Simulation summary

| crystal | space group | functional | result |
|---|---|---|---|
| LaYbAl3O7 | P21 | r²SCAN | dNN(Al–O) 1.74 Å; dNN(Yb–O) 2.40 Å; dNN(La–O) 2.47 Å |
| CaAg5SbO6 | No. 163 | r²SCAN | dNN(Sb–O) 2.00 Å; dNN(Ag–O) 2.10 Å; dNN(Ca–O) 2.34 Å |